First-principles data

saddle point for the gas-phase WOF4 + AlH3 → WH(O)F3 + AlH2F ligand-exchange reaction, step 2 of 2 on the singlet surface by ωB97X-D3(BJ) → W-F distance (bond that the reaction breaks) 2.39 Å, W-F Mayer bond order (bond that the reaction breaks) 0.15, Al-H distance (bond that the reaction breaks) 2.99 Å, Al-H Mayer bond order (bond that the reaction breaks) 0.00, W-H distance (bond that the reaction forms) 1.73 Å, W-H Mayer bond order (bond that the reaction forms) 0.92